Simulation summary

Calculations on trigonal CaYPd2Sn2 (P-3m1, No. 164) with DFT-r2SCAN yield a density of states within about 0.2 eV of the Fermi level of 0.464 states/eV per atom.
Calculations on tetragonal CsO2 (+2.4% biaxial strain in the (001) plane) with DFT-r2SCAN (remark: doubtful: the average over energy may be far from the value at the Fermi level itself, and can even change the other way) yield a density of states within about 0.2 eV of the Fermi level of 2.340 states/eV per atom.
Calculations on CsCl-type LaSb (Pm-3m) with HSE12 yield a density of states within about 0.2 eV of the Fermi level of 0.311 states/eV per atom and a mean Fermi velocity of 5.140 10⁵ m/s.
Calculations on δ-Al3Ni2 (+1.5% shear strain between [1-100] and [11-20]) with DFT-r2SCAN yield a density of states within about 0.2 eV of the Fermi level of 0.238 states/eV per atom, an energy relative to the unstrained cell of 0.833 meV/atom and a shear stress of 1.349 GPa.
With DFT (LDA), we obtain for rhombohedral BaBiSeS (R3m, No. 160) a density of states within about 0.2 eV of the Fermi level of 0.480 states/eV per atom and a mean Fermi velocity of 4.238 10⁵ m/s.
With rev-vdW-DF2, we obtain for trigonal HfNbPtS6 (P3m1, No. 156) a density of states within about 0.2 eV of the Fermi level of 0.290 states/eV per atom.
With BLYP, we obtain for Cr7Ga (I4/mmm) (remark: doubtful) a density of states within about 0.2 eV of the Fermi level of 0.541 states/eV per atom, a spin polarisation near the Fermi level of -2.48 % and a largest spin moment on one atom of 1.239 μB.
With DFT (LDA), we obtain for cubic CuNb (Pm-3m, No. 221) (on the lattice of CuZr) a density of states within about 0.2 eV of the Fermi level of 0.780 states/eV per atom and a mean Fermi velocity of 3.564 10⁵ m/s.